Computed values

Formula & Space group & Case & Method & Remark & Result \\
\hline
orthorhombic strontium bismuth tantalate & Cmc2$_1$ & calcium substituting for strontium & HSE & this charge state isn't settled & shortest Ca–O bond length, q = +2 2.33 Å; off-center distance of the Ca dopant, charge state +2 0.30 Å; shortest Ca–O bond length, q = 0 2.46 Å; off-center distance of the Ca dopant, charge state 0 0.11 Å \\
gas-phase abstraction from VCl$_4$ by SiH$_3$ to form VCl$_3$ and SiH$_3$Cl & - & - & PBE0-D3(BJ)//ωB97X-D3(BJ) & the same calculation in ωB97M-V missed its lab check on transition metals' reaction enthalpies & heat of reaction ΔH at 298 K -158.8 kJ mol⁻¹ \\
otherwise H-saturated Si(110) surface & - & band of the Ge-H stretch of GeH3 bonded to Ge (one mode per cell) at the reacting site before the step GeH3* → GeH* + H2(g) (at two bonded surface atoms (Ge-GeH3 and Ge-H)), in-plane cell area of 1.3 nm² & r2SCAN+rVV10 & - & band position (harmonic approximation) 2167 1/cm; anharmonic frequency (Morse estimate) 2091 1/cm; vibrational wavenumber in the harmonic approximation with hydrogen exchanged for deuterium 1544 1/cm \\
reaction Cu(acac)* → Cu* + acac* on Cu(111) & - & acac: acetylacetonate & rev-vdW-DF2 & this method missed its lab check & barrier height from the adsorbed reactant to the transition state 0.67 eV \\
an extra Pb atom in organosilicate glass (SiCOH) with two methyl groups to three Si & - & charge +1, Fermi level at mid-gap, mean over cells' lowest sites & PBEsol on r2SCAN geometries & not checked against measurements; the glass is a bond-switching model & solution energy referenced to bulk Pb 2.30 eV; solution energy relative to a free Pb atom -1.04 eV \\
VO$_2$(H$_2$O)$_4$+ + H$_4$SiO$_4$ = VO(H$_3$SiO$_4$)(OH)(H$_2$O)$_3$+ + H$_2$O (aqueous) & - & ligand, in any protonation state: silicate & ωB97M-V/C-PCM//B3LYP-D4 with no outer waters & not checked against measurements, and ωB97M-V/SMD's mean absolute error on binding constants is 8.1 log units & base-10 logarithm of the equilibrium constant at 25 °C 1.8 \\
gas-phase reaction Se(iBu)2 → SeH(iBu) + Me2C=CH2 & - & - & r2SCAN-D4//PBE0-D3(BJ) & not checked against measurements & heat of reaction at 298 K (ΔH, negative if exothermic) 74.0 kJ mol⁻¹ \\
alpha-beryllium oxide & - & interstitial fluorine, in the q = -1 charge state & r²SCAN & - & on-site IFC of F (softest axis) 21.0 eV/Å²; intermediate principal on-site spring constant k$_{mid}$ of fluorine 28.0 eV/Å²; on-site spring constant k$_{max}$ of fluorine in the direction of greatest stiffness 28.0 eV/Å² \\
bixbyite indium oxide & Ia-3 & ruthenium substituting for indium, lowest-energy structure taken separately for each charge & HSE & the supercell may bias an open shell's anisotropy; not checked against measurements & shift of the defect formation energy on -1.5% hydrostatic volume change, q = +1, Fermi level pinned at the valence band maximum -98 meV; shift of the defect formation energy on +1.5% hydrostatic volume change, q = +1, Fermi level pinned at the valence band maximum 94 meV; change in defect formation energy at -2% biaxial strain in the (001) plane, most favorable orientation, charge state +1, Fermi level at the VBM -122 meV; change in defect formation energy at +2% biaxial strain in the (001) plane, most favorable orientation, charge state +1, Fermi level at the VBM 123 meV; change in defect formation energy at -1% strain under uniaxial stress along [110] for charge state +1, most favorable orientation, Fermi level at the VBM -31 meV; change in defect formation energy at +1% strain under uniaxial stress along [110] for charge state +1, most favorable orientation, Fermi level at the VBM 18 meV \\
amorphous InGaZnO4 of low density (5.24 g/cm³) & - & O atom (bonded to 3 In; to 3 In and 1 Zn without the defect; 3.14 Å from the defect) at an O vacancy holding two H (charge +2; as one H on metal and a hydroxyl; the missing O was bonded to 2 Ga and 1 Zn; nearest metals Ga at 1.9 Å, Ga at 1.9 Å, Zn at 2.6 Å, In at 3.6 Å and Ga at 3.8 Å) & LAK on r2SCAN geometries & such values missed their lab check; a learned potential made the glass & ¹⁷O NMR quadrupolar coupling parameter C_Q 3.69 MHz \\
amorphous In-Ga-Zn oxide (In:Ga:Zn = 4:1:1) & - & In atom (neighbours O at 2.06, 2.09, 2.11, 2.13 and 2.21 Å; nearest metal Ga at 3.13 Å; 2.48 Å from the defect) at an O vacancy (charge +2; the missing O was bonded to 3 In and 1 Ga; nearest metals Ga at 2.1 Å, In at 2.5 Å, In at 2.5 Å, In at 2.6 Å and Zn at 2.8 Å) & r2SCAN ΔSCF & not checked against measurements; a learned potential made the glass; without the cell's charged background, about 0.2 eV higher per unit of positive charge & ΔBE(In 3d) relative to the In mean in the defect-free film 0.27 eV \\
aqueous conversion of [Co(C2H4O7P2)(H2O)3]⁻ (octahedral, quintet, ligand bound by 1 alcohol O and 2 phosphoryl O, protonated at phosphoryl O) to [Co(C2H4O7P2)(H2O)2]⁻ (trigonal bipyramidal, quintet, ligand bound by 1 alcohol O and 2 phosphoryl O, protonated at phosphoryl O) & - & balanced by liquid water; ligand, in any protonation state: 1-hydroxyethane-1,1-diphosphonate & LC-ωPBE-D3(BJ)/SMD//B3LYP-D4 with no outer waters & not checked against measurements; a ligand is largely a radical, so the oxidation state is only formal & Gibbs energy change under standard-state conditions at 25 °C 10.1 kJ mol⁻¹ \\